First-principles data

Crystal  Case  Method  Remark  Bond length O-Si [Å]  Bond length O-Sn (to the adsorbate) [Å]
non-crystalline SiO2 carrying 4.1 OH per nm² of surface  surface O atom (bonded to Si, and to Sn of the adsorbate; 0.3 Å below the adsorbate-free surface's top heavy atom; one of 2 alike) beside the adsorbed product of the step O-H* + O-SnBr3* → (O)2SnBr2* + HBr (earlier: SnBr4 binds at O-H and loses Br as HBr), coverage 0.69 × 10¹⁴ cm⁻²  r2SCAN+rVV10  one small patch, and a learned potential made the glass; the surface is metastable, as it has a lower form; the product may have lower forms  1.62  1.95